Simulation summary

- CuNaS (P6_3/mmc, #194), gap: HSE06, wavelength: 589, thickness: 500: r2SCAN with independent particles and HSE06's gap, at long wavelengths static refractive index in the independent-particle approximation 2.39, long-wavelength birefringence in the independent-particle approximation 0.446
- Fe(OH)2Cl·H2O (P1): r2SCAN+rVV10 average volume per atom 9.7 Å^3/atom